DFT results

Q: What does DFT (PBEsol) give for a (1 0 0) slab of Fe4CoPt3 [I4/mmm] (7.5 Å thick)?
A: The work function is 5.0 eV.

Q: What does HSE06 hybrid DFT give for Pb substituting for In (PbIn) (site 6 of 7) in In7GaAs6Sb2 [Pm] (1 in every 14 substituted)?
A: The substitution energy is 1.3 eV.

Q: What does SCAN give for Cs4Mg2SnSi [Amm2] (remark: doubtful: it includes the strain energy of another functional's geometry)?
A: The energy of mixing from Cs2MgSi and Cs2MgSn in the Cmcm structure is 0.280 meV/atom.

Q: What does HSE06 hybrid DFT give for Rb2PdI2Br4 [I4/mmm]?
A: The calculated widest gap near the Fermi level is 1.299 eV and the calculated gap between filled and empty levels is 1.299 eV.